Simulation summary

Pd7B3 (P63mc) (face: (1 0 0), rich: B) was studied in DFT (PBEsol), where its surface formation energy of the most stable termination of the (100) facet at the upper limit of the boron chemical potential equals 1.79 J/m² and its work function of the most stable (100) termination in the B-rich limit equals 4.81 eV.